When KLu$_{2}$FeO$_{6}$ [R$\bar{3}$] is calculated with r2SCAN+rVV10, the net moment is 0.30 μB/atom.